Computed values

ZrPt₄Pd (Cmcm)
functional: r²SCAN
E_form: -0.76 eV atom⁻¹

antifluorite Be₂C
functional: SG4
hole conductivity effective mass (directional harmonic mean): 0.293 m_0
Voigt–Reuss–Hill shear modulus: 238.8 GPa
aggregate Young's modulus Y (VRH): 517.7 GPa
elastic tensor component C11: 580.5 GPa
elastic tensor component C12: 20.96 GPa
elastic tensor component C44: 214.8 GPa
lab value: Young's modulus = 343 GPa (cubic, 293 K)

Y₂PtAs₂ (101̄0) surface (P6₃mc), slab thickness = 14.7 Å
functional: r²SCAN
work function: 3.35 eV

LaNbSi₃ (P6₃/mmc)
functional: PBEsol
elastic tensor component C33: 219.0 GPa
elastic tensor component C44: 82.19 GPa
Hill-averaged Poisson ratio: 0.225
longitudinal sound velocity v_l (polycrystalline): 6.536 km s⁻¹
polycrystalline transverse sound velocity: 3.895 km s⁻¹
θ_D from elastic constants: 481.2 K